Calculated properties

Crystal & System & Functional & Remark & Initial-state zinc 1s core-electron binding energy minus its mean value in the film without defects [eV] & Zn 1s BE shift (initial state only, same atom, defective minus pristine) [eV] \\
\hline
a-InGaZnO₄ & Zn atom (bonded to 4 O; 3.42 Å from the defect) at interstitial H (charge +1; as a hydroxyl; nearest metals Zn at 2.3 Å, Ga at 2.5 Å, Zn at 2.6 Å, Ga at 2.7 Å and Zn at 3.4 Å) & r²SCAN & not checked against measurements; a learned potential made the glass; without the cell's charged background, about 0.2 eV higher per unit of positive charge; with the core hole its sign may differ & 0.00 & 0.05 \\